Simulation summary

Formula & System & Functional & Remark & Result \\
\hline
*SiF4 → *SiF3 + *F on Mo(321) predosed with silicon to 16.2 atoms nm⁻² & 1.11 nm² cell & rev-vdW-DF2 & this method missed its lab check on clean surfaces' barriers; the surface itself rearranges & activation barrier for the back reaction starting from separately adsorbed products 1.40 eV \\
reaction Ru(acac)2(CO)2* → Ru(CH3C(O)CHC(CH2)O)(acac)(CO)2* + H* on Ru(0001) precovered with 15.7 Si per nm² & 1.59 nm² cell, acac: acetylacetonate & RPBE//rev-vdW-DF2 & an adsorbed state may be short-lived; the search may have missed a lower arrangement of the layer; the barrier may be too low, as DFT didn't follow the whole path & activation barrier for the back reaction starting from separately adsorbed products 1.74 eV \\
*HCOOH → *CHOH + *O on Rh(111) predosed with chlorine to 6.0 atoms nm⁻² & 1.01 nm² cell & RPBE//rev-vdW-DF2 & - & activation barrier for the back reaction starting from separately adsorbed products 0.82 eV; Ea,app (from the gas-phase reactant) 1.90 eV; transition-state energy relative to that on the clean surface, both referenced to the gas phase 0.69 eV \\
*CH2 → *CH + *H on Ir(111) predosed with iodine to 5.8 atoms nm⁻² & 1.03 nm² cell & RPBE//rev-vdW-DF2 & the saddle is mainly another motion than the bond's breaking & activation barrier for the back reaction starting from separately adsorbed products 0.73 eV \\
reaction HF* → F* + H* on Al-terminated θ-CuAl2(001) precovered with 10.9 F per nm² & 1.46 nm² cell & rev-vdW-DF2 & this method missed its lab check on clean surfaces' barriers; the surface itself rearranges; the layer has a lower arrangement that the search missed; the barrier may be too high, as the path starts above the reactants' lowest state; counts from the reactant's rearranged layer; the top may be too high, as its layer is in a higher form than the reactant's; the search may have missed a lower arrangement of the layer; may include a further rebuilding of the surface; the saddle is mainly another motion than the bond's breaking & activation barrier for the back reaction starting from separately adsorbed products 2.81 eV \\
H2* → 2 H* on the Si-terminated (112) surface of tetragonal MoSi2 with 9.7 preadsorbed H atoms per nm² & 1.24 nm² cell & r2SCAN+rVV10//rev-vdW-DF2 & the same calculation in rev-vdW-DF2 missed its lab check on clean surfaces' barriers; the surface itself rearranges; the barrier may be too high, as the path starts above the reactants' lowest state; the layer rearranges into a higher form than its reference, and a lower one may exist; DFT didn't follow the whole path & activation barrier for the back reaction starting from separately adsorbed products 1.41 eV \\
hydrogen transfer to the surface (SiH4* → SiH3* + H*) on Si-terminated C54-TiSi2(111) with an initial Cl adatom density of 10.3 nm⁻² & 1.36 nm² cell & optB88-vdW//rev-vdW-DF2 & the same calculation in rev-vdW-DF2 missed its lab check on clean surfaces' barriers; the surface itself rearranges; the layer rearranges into a lower form than its reference; an adsorbed state may be short-lived; the layer has a lower arrangement that the search missed; counts from the reactant's rearranged layer; the top may be too high, as its layer is in a higher form than the reactant's; may include a further rebuilding of the surface & activation barrier for the back reaction starting from separately adsorbed products 0.89 eV \\